Calculations on the wet chemical oxidation of the Ge-Si bond in SiGe (cluster model GeH(GeH3)(SiH3)-SiH3) by aqueous H2O2 (1 M etchant, +3 explicit H2O, multi-step oxidation) with LC-ωPBE-D3(BJ)/SMD//B3LYP-D4 (remark: this method missed its lab check; no saddle was found, so a constrained structure stands in for it) yield a Gibbs energy of the first transition state relative to the separated reactants (Si-O forms, Ge-Si breaks and 2 H transfers, 25 °C) of 134.8 kJ/mol. With PBE0-D3(BJ)/SMD//B3LYP-D4, we obtain for Si–N bond cleavage by aqueous NH2O⁻ in the silicon nitride cluster model SiF3-N(SiH3)2 (extra explicit waters: 3, etchant: 1 M, mechanism: associative) (remark: this method missed its lab check; no saddle was found, so a constrained structure stands in for it; in ωB97M-V/SMD it lies below a neighboring minimum, so is no barrier from that side) a ΔG_TS1 relative to the sum of the isolated reactants (Si–N bond making, T = 25 °C) of 33.1 kJ mol⁻¹. With r²SCAN-D4/SMD//B3LYP-D4, we obtain for Si–Br bond cleavage by F⁻ in SiH2(SiH3)–Br (a cluster model of halogen-etched silicon) in aqueous solution (extra explicit waters: 3, etchant: 1 M, mechanism: associative) (remark: this method missed its lab check; no saddle was found, so a constrained structure stands in for it) a ΔG_TS1 relative to the sum of the isolated reactants (Si–F bond making, T = 25 °C) of 29.7 kJ mol⁻¹ and a relative free energy of TS2 at 25 °C (Si-Br cleavage, separated reactants taken as zero) of -5.9 kJ mol⁻¹. With r²SCAN-D4/SMD//B3LYP-D4, we obtain for the aqueous cleavage of the Hf-O bond of Hf(OH)3-OHf(OH)3 (a cluster model of HfO2) by HF2⁻ (1 further explicit water, etchant at 1 mol/L, a path on which the metal first binds the new group) (remark: this method missed its lab check; in ωB97M-V/SMD it lies below a neighboring minimum, so is no barrier from that side; includes the metal's uptake of water; the metal may hold too few waters; with so few waters the separated reactants lie too high, so the etchant seems too reactive; forms with a further bridge, which can be much lower, were left out) a ΔG_TS1 relative to the sum of the isolated reactants (Hf–F bond making, T = 25 °C) of -16.3 kJ mol⁻¹. With ωB97M-V/C-PCM//B3LYP-D4, we obtain for the aqueous-phase reaction of F⁻ with Si(GeH3)2F-H (SiGe cluster model) that breaks the Si-H bond (extra explicit waters: 3, etchant: 1 M, mechanism: associative) (remark: this method missed its lab check; no saddle was found, so a constrained structure stands in for it) a ΔG_TS1 relative to the sum of the isolated reactants (Si–F bond making, T = 25 °C) of 41.3 kJ mol⁻¹. With ωB97M-V/C-PCM//B3LYP-D4, we obtain for the aqueous cleavage of the Si-O bond of Si(OH)3-OH by water (helped by H3PO4) (extra explicit waters: 3, etchant: 1 M, mechanism: associative) (remark: this method missed its lab check; in ωB97M-V/SMD it lies below a neighboring minimum, so is no barrier from that side) a ΔG‡(TS1) relative to separated reactants (Si–O formation + 2 H transfers, 25 °C) of 94.0 kJ mol⁻¹, a relative Gibbs energy of TS2 (hydrogen transfer, 25 °C, separated reactants as zero) of 92.1 kJ mol⁻¹ and a ΔG‡ for Si-O bond cleavage via TS3 measured from the separated reactants at 25 °C of 70.8 kJ mol⁻¹. Calculations on the aqueous cleavage of the Si-O bond of Si(OSiH3)3-OH (a cluster model of SiO2) by acid hydrolysis with H3O⁺ (3 further explicit waters, etchant at 1 mol/L, associative path) with PBE0-D3(BJ)/SMD//B3LYP-D4 (remark: this method missed its lab check; in ωB97M-V/SMD it lies below a neighboring minimum, so is no barrier from that side; probably too high, as the hydronium must stay beside the bond) yield a ΔG_TS1 relative to the sum of the isolated reactants (Si–O bond making, T = 25 °C) of 76.2 kJ mol⁻¹. With PBE0-D3(BJ)/SMD//B3LYP-D4, we obtain for the oxidation of the Si–H bond in the SiGe cluster model Si(GeH3)F2–H by HO2⁻ in water (1 M etchant, +3 explicit H2O, multi-step oxidation) (remark: this method missed its lab check; no saddle was found, so a constrained structure stands in for it) a ΔG_TS1 relative to the sum of the isolated reactants (Si–O bond making, T = 25 °C) of 30.5 kJ mol⁻¹. Calculations on the aqueous cleavage of the Si-O bond of SiF2-O in the ring SiF2O(SiH2O) (a cluster model of strained SiO2) by water (3 additional explicit water molecules, pure water, associative mechanism) with r²SCAN-D4/SMD//B3LYP-D4 (remark: this method missed its lab check; no saddle was found, so a constrained structure stands in for it; in ωB97M-V/SMD it lies below a neighboring minimum, so is no barrier from that side) yield a ΔG_TS1 relative to the sum of the isolated reactants (Si–O bond making, T = 25 °C) of 21.7 kJ mol⁻¹. With r²SCAN-D4/SMD//B3LYP-D4, we obtain for the rupture of the Hf–O linkage of HfF3–OSi(OH)3 (a molecular model of hafnium silicate) on reaction with H3PO4 in water (with 3 extra explicit water molecules and 1 M etchant, route where the new group first attaches to the metal) (remark: this method missed its lab check; no saddle was found, so a constrained structure stands in for it; includes the metal's uptake of water; the metal may hold too few waters; forms with a further bridge, which can be much lower, were left out) a ΔG_TS1 relative to the sum of the isolated reactants (Hf–O bond making, T = 25 °C) of -34.8 kJ mol⁻¹ and a Gibbs free energy of the fourth transition state (Hf-O bond cleavage) relative to the separated reactants at 25 °C of -43.9 kJ mol⁻¹. Calculations on the combined attack of H3PO4 and H3O⁺ on a SiF3-OSi(OH)3 cluster representing SiO2 with Si–O bond rupture in aqueous medium (3 extra explicit H2O, [preassociated etchant] = 1 M, associative mechanism) with PBE0-D3(BJ)/SMD//B3LYP-D4 (remark: this method missed its lab check; in ωB97M-V/SMD it lies below a neighboring minimum, so is no barrier from that side) yield an activation free energy ΔG‡ from the isolated reactants to TS1 at 25 °C (H transfer with formation of the Si-O bond) of 21.6 kJ mol⁻¹ and a relative free energy of TS2 at 25 °C (Si-O bond formation, separated reactants taken as zero) of 39.3 kJ mol⁻¹. With ωB97M-V/SMD//B3LYP-D4, we obtain for the aqueous-phase oxidation of Si(SiH3)2F-SiH3 (a model cluster for silicon) by HO2⁻ at the Si-Si bond (1 M etchant, +3 explicit H2O, multi-step oxidation) (remark: this method missed its lab check; no saddle was found, so a constrained structure stands in for it) a ΔG_TS1 relative to the sum of the isolated reactants (Si–O bond making, T = 25 °C) of 19.6 kJ mol⁻¹. Calculations on the aqueous cleavage of the Si-O bond of Si(OH)2-O in the ring Si(OH)2O(SiH2O)4 (a cluster model of SiO2) by H3PO4 (3 further explicit waters, etchant at 1 mol/L, associative path) with ωB97M-V/SMD//B3LYP-D4 (remark: this method missed its lab check; in ωB97M-V/SMD it lies below a neighboring minimum, so is no barrier from that side) yield a ΔG_TS1 relative to the sum of the isolated reactants (Si–O bond making, T = 25 °C) of 48.4 kJ mol⁻¹. With ωB97M-V/SMD//B3LYP-D4, we obtain for the wet-etch reaction in which liquid water breaks the Ge-Ge bond of germanium modeled as a Ge(GeH3)3-GeH3 cluster (adduct-free direct route in pure H₂O, 3 explicit waters in addition to the reactants) (remark: this method missed its lab check; no saddle was found, so a constrained structure stands in for it) a ΔG‡ relative to separated reactants at 25 °C (TS1: Ge–O forming, Ge–Ge breaking, H transfer) of 184.3 kJ mol⁻¹. Calculations on the wet-etch reaction in which aqueous OH⁻ breaks the Ge-Ge bond of germanium modeled as a GeH(GeH3)2-GeH3 cluster (extra explicit H2O: 3, etchant: 1 mol/L, pathway: direct, no adduct) with LC-ωPBE-D3(BJ)/SMD//B3LYP-D4 (remark: this method missed its lab check; no saddle was found, so a constrained structure stands in for it; in ωB97M-V/SMD it lies below a neighboring minimum, so is no barrier from that side) yield a relative Gibbs free energy of TS1 (Ge-O bond making, Ge-Ge bond breaking, 25 °C, separated reactants = 0) of 106.0 kJ mol⁻¹. With ωB97M-V/C-PCM//B3LYP-D4, we obtain for Si–N bond cleavage by aqueous NH2O⁻ in the silicon nitride cluster model Si(NHSiH3)2F-NHSiH3 (extra explicit waters: 3, etchant: 1 M, mechanism: associative) (remark: this method missed its lab check; the vibrations don't confirm a saddle) a ΔG_TS1 relative to the sum of the isolated reactants (Si–O bond making, T = 25 °C) of 28.6 kJ mol⁻¹. Calculations on aqueous Si–Si hydrolysis of the silicon model cluster Si(OH)3–SiH2OH (3 additional explicit water molecules, pure water, associative mechanism) with LC-ωPBE-D3(BJ)/SMD//B3LYP-D4 (remark: this method missed its lab check; in ωB97M-V/SMD it lies below a neighboring minimum, so is no barrier from that side) yield a ΔG‡(TS1) relative to separated reactants (Si–O formation + 2 H transfers, 25 °C) of 82.7 kJ mol⁻¹ and a relative Gibbs energy of TS2 (hydrogen transfer, 25 °C, separated reactants as zero) of 83.1 kJ mol⁻¹. With ωB97M-V/C-PCM//B3LYP-D4, we obtain for the aqueous cleavage of the Si-F bond of Si(OSiH3)3-F (a cluster model of fluorinated SiO2) by HO2⁻ (keeping its O-O bond) (3 further explicit waters, etchant at 1 mol/L, associative path) (remark: this method missed its lab check; the vibrations don't confirm a saddle) a ΔG_TS1 relative to the sum of the isolated reactants (Si–O bond making, T = 25 °C) of 25.6 kJ mol⁻¹. With PBE0-D3(BJ)/SMD//B3LYP-D4, we obtain for the wet-etch reaction in which aqueous HF2⁻ breaks the Ge-Ge bond of germanium modeled as a Ge(GeH3)F2-GeH3 cluster (extra explicit waters: 3, etchant: 1 M, mechanism: associative) (remark: this method missed its lab check; no saddle was found, so a constrained structure stands in for it) an activation free energy ΔG‡ from the isolated reactants to TS1 at 25 °C (H transfer with formation of the Ge-F bond) of 40.1 kJ mol⁻¹. With PBE0-D3(BJ)/SMD//B3LYP-D4, we obtain for the aqueous cleavage of the Si-F bond of SiH(SiH3)2-F (a cluster model of silicon after a halogen's etch) by OH⁻ (3 further explicit waters, etchant at 1 mol/L, associative path) (remark: this method missed its lab check; in ωB97M-V/SMD it lies below a neighboring minimum, so is no barrier from that side) a ΔG‡(TS1) relative to separated reactants (Si–O formation + 2 H transfers, 25 °C) of 33.1 kJ mol⁻¹. With ωB97M-V/SMD//B3LYP-D4, we obtain for aqueous H2O2 oxidation of the Si–H bond in the SiGe model cluster SiH(GeH3)F–H (1 M etchant, +3 explicit H2O, multi-step oxidation) (remark: this method missed its lab check; in ωB97M-V/SMD it lies below a neighboring minimum, so is no barrier from that side) an activation free energy ΔG‡ from the isolated reactants to TS1 at 25 °C (H transfer with formation of the Si-O bond) of 34.1 kJ mol⁻¹. Calculations on the aqueous oxidation of the Si-C bond of Si(OH)3-CH2SiH3 (a cluster model of SiC or SiCO) by H2O2 with F⁻ (3 further explicit waters, etchant at 1 mol/L, its parts already together, multistep oxidation) with PBE0-D3(BJ)/SMD//B3LYP-D4 (remark: this method missed its lab check; in ωB97M-V/SMD it lies below a neighboring minimum, so is no barrier from that side) yield an activation free energy ΔG‡ from the isolated reactants to TS1 at 25 °C (H transfer with formation of the Si-O bond) of 69.4 kJ mol⁻¹. With r²SCAN-D4/SMD//B3LYP-D4, we obtain for the aqueous cleavage of the Si-O bond of Si(CH2SiH3)(OH)2-OSiH3 (a cluster model of a low-k film or a silane's monolayer) by water (3 further explicit waters, in pure water, associative path) (remark: this method missed its lab check; in ωB97M-V/SMD it lies below a neighboring minimum, so is no barrier from that side) a ΔG‡(TS1) relative to separated reactants (Si–O formation + 2 H transfers, 25 °C) of 81.7 kJ mol⁻¹ and a relative Gibbs energy of TS2 (Si-O cleavage and H transfer, 25 °C, separated reactants = 0) of 86.6 kJ mol⁻¹. With PBE0-D3(BJ)/SMD//B3LYP-D4, we obtain for the aqueous cleavage of the Si-O bond of Si(OH)3-OSiH3 (a cluster model of SiO2) by water (helped by NH4⁺) (extra explicit waters: 3, etchant: 1 M, mechanism: associative) (remark: this method missed its lab check; in ωB97M-V/SMD it lies below a neighboring minimum, so is no barrier from that side) an activation free energy ΔG‡ from the isolated reactants to TS1 at 25 °C (H transfer with formation of the Si-O bond) of 75.3 kJ mol⁻¹, a relative Gibbs energy of TS2 (hydrogen transfer, 25 °C, separated reactants as zero) of 81.7 kJ mol⁻¹ and a ΔG‡ for Si-O bond cleavage via TS3 measured from the separated reactants at 25 °C of 81.4 kJ mol⁻¹. With ωB97M-V/C-PCM//B3LYP-D4, we obtain for the aqueous cleavage of the Hf-O bond of Hf(OH)3-OTi(OH)3 (a cluster model of doped or mixed HfO2) by HF2⁻ (with 3 extra explicit water molecules and 1 M etchant, route where the new group first attaches to the metal) (remark: this method missed its lab check; the vibrations don't confirm a saddle; includes the metal's uptake of water; the metal may hold too few waters; forms with a further bridge, which can be much lower, were left out) a ΔG_TS1 relative to the sum of the isolated reactants (Hf–F bond making, T = 25 °C) of -25.6 kJ mol⁻¹. With r²SCAN-D4/SMD//B3LYP-D4, we obtain for the aqueous-phase reaction of HF, aided by H3O⁺, with the silicon nitride model compound Si(OH)3-NHSi(OH)3 to break the Si–N bond (3 extra explicit H2O, [preassociated etchant] = 1 M, associative mechanism) (remark: this method missed its lab check; in ωB97M-V/SMD it lies below a neighboring minimum, so is no barrier from that side) a ΔG‡(TS1) relative to separated reactants (Si–F formation + 2 H transfers, 25 °C) of 15.4 kJ mol⁻¹. With LC-ωPBE-D3(BJ)/SMD//B3LYP-D4, we obtain for the aqueous cleavage of the Si-F bond of SiF3-F by NH3 (3 further explicit waters, etchant at 1 mol/L, associative path) (remark: this method missed its lab check; no saddle was found, so a constrained structure stands in for it; in ωB97M-V/SMD it lies below a neighboring minimum, so is no barrier from that side) a ΔG‡(TS1) relative to separated reactants (Si–O formation + 2 H transfers, 25 °C) of 32.2 kJ mol⁻¹. Calculations on the aqueous oxidation of the Si-H bond of Si(SiH3)(PH2)(OH)-H (a cluster model of silicon with phosphorus) by H2O2 (3 further explicit waters, etchant at 1 mol/L, multistep oxidation) with LC-ωPBE-D3(BJ)/SMD//B3LYP-D4 (remark: this method missed its lab check; in ωB97M-V/SMD it lies below a neighboring minimum, so is no barrier from that side) yield an activation free energy ΔG‡ from the isolated reactants to TS1 at 25 °C (H transfer with formation of the Si-O bond) of 74.4 kJ mol⁻¹. With LC-ωPBE-D3(BJ)/SMD//B3LYP-D4, we obtain for the oxidative reaction between the HO2⁻ ion and the Si–H bond of SiH(SiH3)2–H (a molecular model of silicon) in aqueous medium (1 further explicit water, etchant at 1 mol/L, multistep oxidation) (remark: this method missed its lab check; in ωB97M-V/SMD it lies below a neighboring minimum, so is no barrier from that side; with so few waters the separated reactants lie too high, so the etchant seems too reactive) a ΔG_TS1 relative to the sum of the isolated reactants (Si–O bond making, T = 25 °C) of 30.3 kJ mol⁻¹. With r²SCAN-D4/SMD//B3LYP-D4, we obtain for the aqueous cleavage of the Si-O bond of C8H24O4Si4 (SMILES C[Si]1(C)O[Si](C)(C)O[Si:1](C)(C)[O:2][Si](C)(C)O1, between its mapped atoms) by acid hydrolysis with H3O⁺ (extra explicit waters: 3, etchant: 1 M, mechanism: associative) (remark: this method missed its lab check; a structure keeps a stray imaginary mode; probably too high, as the hydronium must stay beside the bond) an activation free energy ΔG‡ from the isolated reactants to TS1 at 25 °C (H transfer with formation of the Si-O bond) of 97.3 kJ mol⁻¹. With LC-ωPBE-D3(BJ)/SMD//B3LYP-D4, we obtain for the oxidation of the Si-Si bond in the silicon cluster model Si(SiH3)2(OH)-SiH3 by H2O2 in aqueous solution (1 M etchant, +2 explicit H2O, multi-step oxidation) (remark: this method missed its lab check; in ωB97M-V/SMD it lies below a neighboring minimum, so is no barrier from that side) a ΔG‡(TS1) relative to separated reactants (Si–O formation + 2 H transfers, 25 °C) of 94.7 kJ mol⁻¹. Calculations on the aqueous oxidation of the Si-H bond of Si-H at a corner of a ten-atom cage cut from silicon and capped with H, as on a (111) face (a cluster model of silicon) by H2O2 (3 further explicit waters, etchant at 1 mol/L, multistep oxidation) with ωB97M-V/SMD//B3LYP-D4 (remark: this method missed its lab check; in ωB97M-V/SMD it lies below a neighboring minimum, so is no barrier from that side) yield a ΔG‡(TS1) relative to separated reactants (Si–O formation + 2 H transfers, 25 °C) of 105.2 kJ mol⁻¹.